First-principles data

- Y3Pt12Sn [P4/mmm]: DFT (r2SCAN) absorption cross section per unit volume of a small sphere in water from 400 to 700 nm 9.4 μm²/μm³, absorption cross section per unit volume of a small sphere in water from 700 to 1350 nm 4.6 μm²/μm³
- ZrTi2Rh2In3 [Amm2]: DFT (r2SCAN) absorption cross section per unit volume of a small sphere in water from 400 to 700 nm 13 μm²/μm³, absorption cross section per unit volume of a small sphere in water from 700 to 1350 nm 4.0 μm²/μm³
- Sc2MgPd4Al [P4/mmm]: DFT (r2SCAN) absorption cross section per unit volume of a small sphere in water from 400 to 700 nm 30 μm²/μm³, absorption cross section per unit volume of a small sphere in water from 700 to 1350 nm 4.4 μm²/μm³
- Sc8O3N5 [R-3m]: DFT (r2SCAN) absorption cross section per unit volume of a small sphere in water from 400 to 700 nm 29 μm²/μm³, absorption cross section per unit volume of a small sphere in water from 700 to 1350 nm 19 μm²/μm³
- MgZrCuZn [F-43m]: DFT (r2SCAN) absorption cross section per unit volume of a small sphere in water from 400 to 700 nm 20 μm²/μm³, absorption cross section per unit volume of a small sphere in water from 700 to 1350 nm 5.6 μm²/μm³
- TaFe4 [I4/m]: DFT (r2SCAN) absorption cross section per unit volume of a small sphere in water from 400 to 700 nm 11 μm²/μm³, absorption cross section per unit volume of a small sphere in water from 700 to 1350 nm 5.1 μm²/μm³
- Sc6CO5 [C2/m]: DFT (r2SCAN) absorption cross section per unit volume of a small sphere in water from 400 to 700 nm 62 μm²/μm³, absorption cross section per unit volume of a small sphere in water from 700 to 1350 nm 3.2 μm²/μm³
- Pd2AgBi [P4/mmm]: DFT (r2SCAN) absorption cross section per unit volume of a small sphere in water from 400 to 700 nm 16 μm²/μm³, absorption cross section per unit volume of a small sphere in water from 700 to 1350 nm 5.1 μm²/μm³
- Ta2Co3Rh3 [Pmmm]: DFT (r2SCAN) absorption cross section per unit volume of a small sphere in water from 400 to 700 nm 6.5 μm²/μm³, absorption cross section per unit volume of a small sphere in water from 700 to 1350 nm 2.6 μm²/μm³
- La2Mg3Cu2Al [Cm]: DFT (r2SCAN) absorption cross section per unit volume of a small sphere in water from 400 to 700 nm 17 μm²/μm³, absorption cross section per unit volume of a small sphere in water from 700 to 1350 nm 4.2 μm²/μm³
- MgNi3B2 [P6422]: DFT (r2SCAN) absorption cross section per unit volume of a small sphere in water from 400 to 700 nm 18 μm²/μm³, absorption cross section per unit volume of a small sphere in water from 700 to 1350 nm 5.6 μm²/μm³
- Mg4Ag5 [Immm]: DFT (r2SCAN) absorption cross section per unit volume of a small sphere in water from 400 to 700 nm 17 μm²/μm³, absorption cross section per unit volume of a small sphere in water from 700 to 1350 nm 2.0 μm²/μm³
- Nb3WMo [C2/m]: DFT (r2SCAN) absorption cross section per unit volume of a small sphere in water from 400 to 700 nm 11 μm²/μm³, absorption cross section per unit volume of a small sphere in water from 700 to 1350 nm 3.9 μm²/μm³
- La2Pd3ZnP4 [P-4m2]: DFT (r2SCAN) absorption cross section per unit volume of a small sphere in water from 400 to 700 nm 14 μm²/μm³, absorption cross section per unit volume of a small sphere in water from 700 to 1350 nm 8.0 μm²/μm³
- Sb(SeO3)2 [R3]: r2SCAN+rVV10 absorption cross section per unit volume of a small sphere in water from 400 to 700 nm 3.9 μm²/μm³, absorption cross section per unit volume of a small sphere in water from 700 to 1350 nm 1.1 μm²/μm³
- Hf3Ru4Ga [R-3m]: DFT (r2SCAN) absorption cross section per unit volume of a small sphere in water from 400 to 700 nm 8.7 μm²/μm³, absorption cross section per unit volume of a small sphere in water from 700 to 1350 nm 3.8 μm²/μm³